Simulation summary

surface reaction Si3H8(ads) + Br(ads) → SiH3SiH2SiH2(ads) + HBr(ads) on Si-terminated C49 TiSi2(021) (a < c < b setting) by r2SCAN+rVV10//rev-vdW-DF2 (remark: not checked against measurements; an adsorbate has partly split) => reaction energy relative to isolated adsorbed species, without coadsorbate interactions 1.13 eV